The 99Ru Mössbauer spectrum of Ti3RuCu2 (space group P4/mmm) was studied in DFT (r2SCAN), where its isomer shift against Ru metal (Ru) equals 0.08 mm/s, its quadrupole coupling (Ru) equals -0.04 mm/s, its field gradient Vzz (Ru) equals -0.58 ×10²¹ V/m² and its field gradient's asymmetry (Ru) equals 0.00.